First-principles data

monoclinic Na4CuTeO6 [C2/c], (13-3)-oriented surface; r2SCAN meta-GGA; surface formation energy: 0.90 J m-2
cubic Ga16AsN15 [Im-3m]; r²SCANh; calculated E_g: 0.53 eV
hexagonal MoRu3 [P-6m2], interstitial oxygen (O(i)); r2SCAN meta-GGA; E_b of one added O atom: 0.73 eV; excess volume of the cell with one added O atom over the pristine cell: 7.7 Å³; change in total magnetization of the cell upon insertion of one O atom: 0.00 μ_B
orthorhombic Y2Hf2O7 (yttrium hafnate) [Imm2], nonmagnetic calculation; r2SCAN meta-GGA; calculated E_g^dir: 3.90 eV
YMnB [P4/nmm], (001) surface; BEEF-vdW, on RPBE's structures; E_ads(O) from BEEF-vdW: -2.75 eV
monoclinic Ba8Ca7La8Bi8ZnO48 [C2/m]; HSE06 hybrid DFT; calculated band gap with SOC: 3.64 eV; crystal density: 6.83 g/cm³; energy relative to the most stable decomposition products: 22 meV atom⁻¹
tetragonal Ta5Ga2Si [I4/mcm]; r2SCAN meta-GGA; crystal density: 13.68 g/cm³; energy relative to the most stable decomposition products: 36 meV atom⁻¹; electronic density of states at the Fermi level N(E_F): 0.57 per eV per atom
ilmenite-type zinc metatitanate, interstitial fluorine (F(i)); r²SCAN, against HSE06's band edges; donor ionization energy: 2.80 eV; acceptor ionization energy: 1.97 eV; deepest defect level measured from the nearest band edge: 1.97 eV
rhombohedral Tl2PbCr2O8 [R-3m]; r²SCAN+rVV10; atomic volume: 15.5 A^3/atom
monoclinic Cu3MgNi4V16O48 [C2]; HSE06 hybrid DFT; calculated E_g: 3.44 eV
cubic Ag24(NO4)(PO4)7 [I23]; r²SCANh; ΔE_f: -1.10 eV atom⁻¹
cubic Ti7WN8 [Fm-3m]; r2SCAN meta-GGA; shear modulus G: 193 GPa; Young's modulus of elasticity: 478 GPa
cubic Ba2FeNbO6 (barium ferroniobate) [Fm-3m], (111)-oriented surface; r2SCAN meta-GGA; surface formation energy: 1.22 J m-2
tetragonal Nb5Ni4P4 [I4/m], (231)-oriented surface; r2SCAN meta-GGA (remark: on (231), next to Nb); r2SCAN E_act for N2_ads dissociation: 1.62 eV; ΔE‡_diss from N2(g) (r²SCAN): 0.33 eV; r2SCAN transition-state energy for N2 dissociation: 0.332 eV
tetragonal Zn4MnTe4S [I-4]; r²SCAN+rVV10; ΔE_f: -0.59 eV atom⁻¹
tetragonal HfMo2Al4 [I4/mmm]; r2SCAN meta-GGA; average energy of a set of vacancies: 2.06 eV
tetragonal La2Ni4GeSb3 [P-4m2], (103)-oriented surface, nonmagnetic calculation; r2SCAN meta-GGA; surface formation energy: 1.05 J m-2
Cu2MgGeTe4 [I-42m]; HSE06+D3; ΔE_f: -0.32 eV atom⁻¹
Ti7NbN8 [Fm-3m], neutral N vacancy; r²SCAN with the RPA's correction; nitrogen vacancy energy E_vac with the random-phase approximation (RPA) correction: 2.61 eV
SrGe2 [Pnma]; r2SCAN meta-GGA; shear modulus G: 22 GPa; Young's modulus of elasticity: 55 GPa
monoclinic Pb15CoS48 [Cm], (100)-oriented surface; r²SCAN+rVV10; surface formation energy: 0.27 J m-2
orthorhombic Sr8Cu16O15S [Fmm2]; HSE06 hybrid DFT; calculated E_g: 3.13 eV
LiCuIn2Te4 [I-4]; HSE06 hybrid DFT; magnetic moment per atom: 0.00 μB/atom
tetragonal KBa2Al2F11 [I4/mmm], (112)-oriented surface; r2SCAN meta-GGA; surface formation energy: 0.43 J m-2
orthorhombic ScZr2N3 [Immm], (103)-oriented surface; the study of adsorption in HSE06 (starting from r²SCAN's structures); E_ad of H using HSE06: -0.21 eV; E_ad of Cl using HSE06: -2.32 eV; E_ads(H) − E_ads(Cl) (HSE06): 2.11 eV
orthorhombic LaY3Sb4 [Cmmm]; r²SCAN+rVV10; shear modulus G: 38 GPa; Young's modulus of elasticity: 96 GPa
Sc2GeS [R-3m], (10-14) surface; the study of adsorption in HSE06 (starting from r²SCAN+rVV10's structures); E_ad of H using HSE06: -0.05 eV
cubic perovskite strontium metasilicate; HSE06 with spin-orbit coupling where it matters, over all directions; effective mass of electrons: 0.34 m_e
trigonal Ag3In2 [P-3m1]; r2SCAN meta-GGA; bulk modulus K: 75 GPa
monoclinic W3I7 [C2/c], (13-1)-oriented surface; r2SCAN meta-GGA (remark: may be polar); surface formation energy: 0.08 J m-2
rhombohedral ZnAlSbTe [R3m], start: r²SCAN; G₀W₀@r²SCAN; minimum over k of E_c(k) − E_v(k) in r2SCAN-based G0W0: 2.29 eV; G₀W₀/r²SCAN gap difference E_g(direct) − E_g(fundamental): 0.00 eV
PbPo [Fm-3m], (110) surface; the study of adsorption in HSE06+D4 (starting from r²SCAN+rVV10's structures); oxygen adsorption energy E_ads at the HSE06-D4 level: 2.06 eV; sulfur adsorption energy E_ads at the HSE06-D4 level: 0.68 eV; HSE06-D4 adsorption energy of O relative to that of S: 1.38 eV